First-principles data

Task: estimate the r²SCAN result for Sr<sub>2</sub>LaRh<sub>4</sub>Sn<sub>3</sub> [P-4m2].
Answer: free-carrier plasma energy without interband screening 2.37 eV, minimum unscreened plasma energy over polarizations 0.95 eV, lowest-energy plasmon 12.89 eV, fraction of incident sunlight absorbed by an opaque specimen 48 %, VLT (10 nm film) 27 % and spectral width of the hyperbolic regime 0.00 eV

Q: What does r²SCAN give for La<sub>2</sub>Pd<sub>3</sub>Al<sub>2</sub> [Cmcm]?
A: The free-carrier plasma energy without interband screening is 3.08 eV, the minimum unscreened plasma energy over polarizations is 2.61 eV, the lowest-energy plasmon is 12.41 eV, the −Re(ε)/Im(ε) at a wavelength of 633 nm is 0.08, the fraction of incident sunlight absorbed by an opaque specimen is 44 % and the VLT (10 nm film) is 30 %.